* La2Zn6Pb3Si [P-6m2]: r²SCAN density of states within about 0.4 eV of the Fermi level 0.459 states/eV per atom
* NaSn5 [P-421m], Cd substituting for Na, 1 in 4: GGA-PBEsol density of states within about 0.4 eV of the Fermi level 0.292 states/eV per atom